Calculated properties

Ag2CuSn (space group Pmm2), +1% uniaxial strain along [001], other dimensions held by DFT-LDA → D(E) averaged from about 0.2 eV below to about 0.2 eV above E<sub>F</sub> 0.264 states/eV per atom